Simulation summary

formula	symmetry	case	functional	result
Hf2MnO9Sr3	P-3m1	-	r2SCAN+U	Curie Weiss temperature -42 K
B3MnMo	Cmcm	-	DFT (r2SCAN)	field gradient Vzz (Mo) 4.50 ×10²¹ V/m²; field gradient's asymmetry (Mo) 0.29; quadrupole coupling size (Mo) 2.40 MHz; highest NQR line (Mo) 0.707 MHz; field gradient Vzz (Mn) -2.52 ×10²¹ V/m²; field gradient's asymmetry (Mn) 0.32
Ca2Ga2LaZn2	R-3m	-	DFT (r2SCAN)	resistivity times mean free path along worst axis 27.4 ×10⁻¹⁶ Ω m²
AgNi4S8	F-43m	-	DFT (r2SCAN)	volume 17.3 Å³/atom
AuLaSn	P6_3/mmc	-	DFT (r2SCAN)	electrons per atom (filled shells, Sn 5s) 1.4; band centre from the Fermi level (filled shells, Sn 5s) -7.80 eV; electrons per atom (filled shells, Sn 5p) 3.2; band centre from the Fermi level (filled shells, Sn 5p) -2.45 eV
F7IrTl3	Cm	-	r2SCAN+rVV10	hole mass (along b) 2.6 m_e; hole mass (at 7° from a) 3.0 m_e; hole mass (at 7° from the normal to the ab plane) 7.0 m_e
H2Pr2SSe	P-3m1	-	DFT (r2SCAN)	nearest neighbours (Pr–H) 2.32 Å; nearest neighbours (Pr–S) 3.00 Å; nearest neighbours (H–Se) 3.07 Å
Na3AgU2Te6	C2/m	-	r2SCAN+rVV10	energy of formation -0.95 eV/atom
Ga2La3Sn2	Immm	-	DFT (r2SCAN)	net moment 0.00 μB/atom
Br6NaOs	C2/c	-	hybrid DFT (HSE06)	calculated band gap 1.42 eV
Y2MgN	P63/mmc	-	DFT (r2SCAN)	log moment slope with log volume 0.26; hydrostatic bulk modulus 64.3 GPa
AgCrF6Zn	P-31c	-	r2SCAN+U	net moment 0.33 μB/atom
AgBiGe2S6	C2/c	-	DFT (r2SCAN)	gap slope with pressure -39.3 meV/GPa; calculated gap slope with log volume 1.75 eV; calculated least direct gap slope with log volume 0.46 eV; hydrostatic bulk modulus 44.5 GPa
GdGeOs2Si	I4mm	-	DFT (r2SCAN)	quadrupole coupling size (Ge) 15.8 MHz; highest NQR line (Ge) 2.64 MHz; field gradient Vzz (Si) 2.99 ×10²¹ V/m²; field gradient's asymmetry (Si) 0.00
ClO4PbRe	Pmn2_1	-	GW (G0W0@r2SCAN)	quasiparticle weight at valence top 0.78; quasiparticle weight at conduction bottom 0.79
SrCuMnS3	P21/m	-	DFT (r2SCAN)	nearest neighbours (Cu–S) 2.27 Å; nearest neighbours (Mn–S) 2.36 Å; nearest neighbours (Sr–S) 2.99 Å
Co2NbPt	P4/mmm	-	DFT (r2SCAN)	bulk modulus 244 GPa
Rh6VZr	P4/mmm	-	DFT (r2SCAN)	bulk modulus 251 GPa
BaAu2BiSb	P21/m	-	r2SCAN+rVV10	electrons per atom (filled shells, Bi 6p) 3.9; band centre from the Fermi level (filled shells, Bi 6p) -2.95 eV; electrons per atom (filled shells, Sb 5s) 1.8; band centre from the Fermi level (filled shells, Sb 5s) -9.47 eV; electrons per atom (filled shells, Sb 5p) 3.8; band centre from the Fermi level (filled shells, Sb 5p) -3.40 eV
Ca2IrPd3Sn4	P-4m2	-	DFT (r2SCAN)	states at the Fermi level per eV per atom of its element (Ca 3d) 0.31; states at the Fermi level per eV per atom of its element (Ir 5d) 0.70; states at the Fermi level per eV per atom of its element (Pd 4d) 0.23; states at the Fermi level per eV per atom of its element (Sn 5s) 0.046; states at the Fermi level per eV per atom of its element (Sn 5p) 0.40
ordered NiSb1.5As0.5	Pm	121Sb Mössbauer effect	DFT (r2SCAN)	mean isomer shift against InSb -0.91 mm/s
CuO24P6Sb3	R3	-	DFT (r2SCAN)	calculated least direct gap slope with log volume -4.20 eV; log moment slope with log volume 0.02; hydrostatic bulk modulus 73.7 GPa
B2BaFeO6	P-1	-	r2SCAN+U	energy above hull 85 meV/atom; density 4.25 g/cm³
CoNiPd2	P-1	-	DFT (r2SCAN)	energy of formation 0.02 eV/atom
Na2MnRh2Se6	C2/m	-	DFT (r2SCAN)	net moment 0.00 μB/atom
NaAcCu2Sb2	P-3m1	-	r2SCAN+rVV10	energy of formation -0.62 eV/atom
TaV8Zr3	R3m	-	DFT (r2SCAN)	field gradient Vzz (Ta) -0.87 ×10²¹ V/m²; field gradient's asymmetry (Ta) 0.00; quadrupole coupling size (Ta) 66.5 MHz; highest NQR line (Ta) 14.2 MHz
C4NbTi5	C2/m	-	DFT (r2SCAN)	states at the Fermi level per eV per atom of its element (Ti 3d) 0.95; states at the Fermi level per eV per atom of its element (Nb 4d) 0.30; states at the Fermi level per eV per atom of its element (C 2p) 0.093
α-CuNa2O7P2	-	-	r2SCAN shifted to the HSE06 gap	refractive index at long wavelengths 1.58; electronic permittivity 2.48; refractive index at 589 nm 1.59; birefringence at long wavelengths 0.070; birefringence at 589 nm 0.082; Abbe number 45
Fe2Sc8Zn	Imm2	-	DFT (r2SCAN)	nearest neighbours (Sc–Fe) 2.60 Å; nearest neighbours (Sc–Zn) 2.68 Å
antiperovskite AlCDy3	-	-	DFT (r2SCAN)	mean Bader charge (Dy) 1.44 e; mean Bader charge (Al) -2.11 e; mean Bader charge (C) -2.22 e
Ga2GeLaPd	Imm2	-	DFT (r2SCAN)	mean Bader basin volume (La) 22.3 Å³; mean Bader basin volume (Pd) 20.8 Å³; mean Bader basin volume (Ga) 17.1 Å³; mean Bader basin volume (Ge) 20.6 Å³